{"compound": "Al₃Co₈GeMn₄", "space_group": "R3̄m", "method": "r2SCAN meta-GGA", "logarithmic volume derivative of the magnetic moment": 0.56, "bulk modulus [GPa]": 199}
{"compound": "CuNiO₆Pt₂", "space_group": "Cmmm", "method": "r2SCAN+U shifted to the HSE06 gap", "index of refraction along a at a wavelength of 589 nm": 2.70, "refractive index at 589 nm for light polarized along b": 2.88, "refractive index for 589 nm light polarised parallel to the c-axis": 2.85}
{"compound": "NPdSr", "space_group": "P4₂/mmc", "method": "r2SCAN meta-GGA", "interband ε_2 at 3 eV": 5.4, "interband ε_2 at 5 eV": 5.2}
{"compound": "AuPd₂Pt", "space_group": "R3̄m", "method": "r2SCAN meta-GGA", "interband ε_2 at 3 eV": 10, "interband ε_2 at 5 eV": 4.4}
{"compound": "CaF₁₁Pa₂", "space_group": "Ibam", "method": "r2SCAN meta-GGA", "Pa atomic magnetic moment μ(Pa) [μ_B]": 0.40}
{"compound": "Ga₅Ti₄V", "space_group": "P4/mmm", "method": "r2SCAN meta-GGA", "mean Bader charge on titanium atoms [e]": 0.94, "mean Bader charge on vanadium atoms [e]": 0.67, "mean Bader charge on gallium atoms [e]": -0.89}
{"compound": "CCeClN₂", "space_group": "P2₁/m", "method": "r2SCAN shifted to the HSE06 gap", "optical absorption edge at 1 μm⁻¹ (direct transitions only) [eV]": 4.29, "calculated E_onset − E_g [eV]": 0.06, "optical absorption edge at 10 μm⁻¹ (direct transitions only) [eV]": 6.11, "linear absorption coefficient (direct transitions, 589 nm) [per μm]": 0.00, "ideal solar cell efficiency for a 0.5 μm thick absorber with direct absorption only [%]": 0.0}
{"compound": "LaNbIr2Al", "space_group": "I-4m2", "method": "r2SCAN meta-GGA", "remark": "metallic, and in good metals electrons carry most of the heat", "K/G": 7.61, "speed of sound (longitudinal) [km s⁻¹]": 4.12, "transverse acoustic velocity [km s⁻¹]": 1.38, "average sound velocity [km s⁻¹]": 1.57, "Debye temperature [K]": 172, "minimum lattice contribution to the thermal conductivity [W m-1 K-1]": 0.52}
{"compound": "Bi₂InPd₃", "space_group": "Cmcm", "method": "r2SCAN meta-GGA", "real part of the relative permittivity at 633 nm": -15, "Im(ε) at 633 nm": 14}
{"compound": "Al₆LaPd", "space_group": "P4/mmm", "method": "r2SCAN meta-GGA", "reflectance (λ = 450 nm) [%]": 57, "reflectance (λ = 550 nm) [%]": 57, "reflectance (λ = 633 nm) [%]": 57, "reflectance (λ = 650 nm) [%]": 57}
{"compound": "LaRbSSe", "space_group": "R3m", "method": "r2SCAN+rVV10", "shortest La–S bond length [Å]": 2.92, "shortest La–Se bond length [Å]": 3.02, "shortest Rb–S bond length [Å]": 3.40}
{"compound": "AgMgPt₂", "space_group": "P4/mmm", "method": "r2SCAN meta-GGA", "volume-normalized absorption cross section of a small nanosphere in water (400–700 nm) [μm²/μm³]": 19, "volume-normalized absorption cross section of a small nanosphere in water (700–1350 nm) [μm²/μm³]": 5.2}
{"compound": "CuLaZn₄", "space_group": "P6̄m2", "method": "r2SCAN meta-GGA", "unscreened free-carrier plasma energy ħω_p [eV]": 4.76, "smallest principal value of unscreened ħω_p [eV]": 4.49, "lowest-energy plasmon [eV]": 12.14, "quasi-static Q_LSPR (−ε_1/ε_2) at 633 nm": 0.07, "solar energy absorption of an opaque layer [%]": 37, "VLT (10 nm film) [%]": 18}
{"compound": "GePd₂Sr₂", "space_group": "Fdd2", "method": "r2SCAN meta-GGA", "reflectance (λ = 450 nm) [%]": 44, "reflectance (λ = 550 nm) [%]": 51, "reflectance (λ = 633 nm) [%]": 57, "reflectance (λ = 650 nm) [%]": 58}
{"compound": "Ag₄PdZn₁₅", "space_group": "P4/mmm", "method": "r2SCAN meta-GGA", "density of electronic states at ε_F [per eV per atom]": 0.21}
{"compound": "Sc8Hf", "space_group": "I4/mmm", "method": "r2SCAN meta-GGA", "mean Sc Bader volume [Å³]": 21.0, "mean Hf Bader volume [Å³]": 54.4}
{"compound": "NNb₂TaV", "space_group": "P4/mmm", "method": "r2SCAN meta-GGA", "enthalpy of formation [eV per atom]": -0.6}
{"compound": "NiSb₂Y", "space_group": "P4/nmm", "method": "r2SCAN meta-GGA", "density of electronic states at ε_F [per eV per atom]": 0.54}
{"compound": "Pb2Eu2O7", "space_group": "Fd-3m", "method": "r2SCAN meta-GGA", "magnetization M [Bohr magnetons per atom]": 1.1}
{"compound": "O₇Rb₂Se₃", "space_group": "P1̄", "method": "r2SCAN + SOC", "VB spin splitting [meV]": 0.00, "valence-band spin-splitting strength α_v [eV Å]": 0.00, "conduction band spin-splitting energy [meV]": 0.00, "conduction band spin splitting parameter α_c [eV Å]": 0.00}
{"compound": "Co₄NbTi₅", "space_group": "P4/mmm", "method": "r2SCAN meta-GGA", "ρλ along the worst axis [×10⁻¹⁶ Ω m²]": 21.7, "spin polarisation of the current [%]": 27}
{"compound": "O₃PRb", "space_group": "Pnma", "method": "r2SCAN meta-GGA", "electric field gradient (EFG) V_zz at rubidium nuclei [×10²¹ V/m²]": 5.19, "quadrupole asymmetry parameter for rubidium": 0.58, "magnitude of C_Q(Rb) [MHz]": 16.8, "max. NQR freq. (Rb) [MHz]": 8.85, "electric field gradient (EFG) V_zz at phosphorus nuclei [×10²¹ V/m²]": -8.51, "quadrupole asymmetry parameter for phosphorus": 0.55}
{"compound": "MgSc", "space_group": "Pmmn", "method": "r2SCAN meta-GGA", "μ_0M [T]": 0.063, "P(E_F) [%]": -8}
{"compound": "C₁₄H₁₈CuN₄O₁₄", "space_group": "P1̄", "method": "r2SCAN+rVV10", "shortest N–Cu bond length [Å]": 1.98}